{"formula": "Ru₅Rh₄Pt", "sg": "Pm", "case": "neutral Ru-on-Rh antisite defect (next to 2 Pt, 4 Rh and 6 Ru), 40-atom cell", "xc": "HSE03", "DOS within ~0.4 eV of EF [states/eV per atom]": 0.954}
{"formula": "Nb₂Mo₃", "sg": "R3̄m", "case": "neutral vacant Nb site, 35-atom cell", "xc": "DFT-PBEsol", "DOS within ~0.4 eV of EF [states/eV per atom]": 0.687}
{"formula": "2H-TaSe₂", "case": "Al on the Ta site, 1 in 8", "xc": "rev-vdW-DF2", "remark": "doubtful: the cells may differ in a second way, such as a distortion that only some of them made, so their differences needn't come from the stated change", "DOS within ~0.4 eV of EF [states/eV per atom]": 0.585}
{"formula": "CoAg", "sg": "P3̄m1", "case": "Cd on the Ag site (site 3 of 3), 16.7% Cd", "xc": "DFT-PBEsol", "DOS within ~0.4 eV of EF [states/eV per atom]": 0.837, "near-EF spin polarization [%]": -58.06, "total spin moment per cell [μB]": 9.628, "maximum spin magnetic moment on a single atom [μB]": 1.732}
{"formula": "Fe6CoPt2Ni", "sg": "P4mm", "xc": "DFT-HSE06", "DOS within ~0.4 eV of EF [states/eV per atom]": 0.359, "near-EF spin polarization [%]": -42.73, "maximum spin magnetic moment on a single atom [μB]": 3.474}
{"formula": "TaVRh₆", "sg": "P4/mmm", "xc": "TM", "DOS within ~0.4 eV of EF [states/eV per atom]": 0.629}
{"formula": "HfNb₂CN₂", "sg": "I4mm", "case": "F on the C site, 1 in 5", "xc": "r2SCAN+SOC", "DOS within ~0.4 eV of EF [states/eV per atom]": 0.336}
{"formula": "BaAg₈Te₆", "sg": "R3̄", "xc": "MVS", "DOS within ~0.4 eV of EF [states/eV per atom]": 0.508}
{"formula": "PtNiCu2Al6", "sg": "P3m1", "case": "In substituting for Al (site 6 of 6), 1 in 24", "xc": "r2SCAN+rVV10+SOC", "DOS within ~0.4 eV of EF [states/eV per atom]": 0.186}
{"formula": "La₈SbP₃Te₄", "sg": "R3̄m", "case": "neutral vacant Te site (site 1 of 2), 32-atom cell", "xc": "DFT-r2SCAN", "DOS within ~0.4 eV of EF [states/eV per atom]": 0.480}
{"formula": "Hf₅Ga", "sg": "Cmmm", "xc": "r2SCAN+SOC", "DOS within ~0.4 eV of EF [states/eV per atom]": 0.952}
{"formula": "CaCo₂SiGe", "sg": "I4mm", "xc": "optB88-vdW", "DOS within ~0.4 eV of EF [states/eV per atom]": 0.524}
{"formula": "Mg4Pt2PdAu", "sg": "R-3m", "case": "Cu substituting for Pt, 1 in 8", "xc": "DFT-PBEsol", "DOS within ~0.4 eV of EF [states/eV per atom]": 0.333}
{"formula": "MgZr₂In", "sg": "I4/mmm", "xc": "DFT-PBEsol", "DOS within ~0.4 eV of EF [states/eV per atom]": 0.882}
{"formula": "Y₂Co₃AlGe₄", "sg": "P4̄m2", "xc": "optB88-vdW", "DOS within ~0.4 eV of EF [states/eV per atom]": 0.680, "near-EF spin polarization [%]": -5.63, "maximum spin magnetic moment on a single atom [μB]": 0.233}
{"formula": "MoRh₂", "sg": "Cmcm", "xc": "OFR2", "DOS within ~0.4 eV of EF [states/eV per atom]": 0.796}
{"formula": "Hf₄CuGa", "sg": "P4/mcc", "case": "neutral B at an interstitial site, 24-atom cell", "xc": "DFT-r2SCAN", "DOS within ~0.4 eV of EF [states/eV per atom]": 0.901}
{"formula": "Mg₇In", "sg": "Fm3̄m", "case": "Pb on the In site, 1 in 8", "xc": "DFT-r2SCAN", "DOS within ~0.4 eV of EF [states/eV per atom]": 0.378}
{"formula": "Ni₄Si", "sg": "I4/m", "xc": "DFT (LDA)", "DOS within ~0.4 eV of EF [states/eV per atom]": 1.098}
{"formula": "6H-BaRuO3", "sg": "P63/mmc", "case": "As substituting for O (site 1 of 2), 1 in 18", "xc": "DFT-PBEsol", "DOS within ~0.4 eV of EF [states/eV per atom]": 0.650}
{"formula": "phi-AgIn₂", "sg": "I4/mcm", "xc": "DFT (LDA)", "remark": "doubtful", "DOS within ~0.4 eV of EF [states/eV per atom]": 0.364}
{"formula": "Mg₂PdGa₈", "sg": "P4/mmm", "case": "neutral vacant Ga site (site 1 of 3), 33-atom cell", "xc": "DFT-PBEsol", "remark": "doubtful: a reported test of magnetic order or of stability may not show what is said of it", "DOS within ~0.4 eV of EF [states/eV per atom]": 0.338}
{"formula": "Sc₂C", "sg": "P3̄m1", "case": "Ta on the Sc site, 1 in 18", "xc": "r2SCAN-L", "DOS within ~0.4 eV of EF [states/eV per atom]": 0.819}
{"formula": "Pt₂SnSi₂", "sg": "P6₃/mmc", "case": "Al on the Sn site, 1 in 8", "xc": "BLYP", "DOS within ~0.4 eV of EF [states/eV per atom]": 0.305}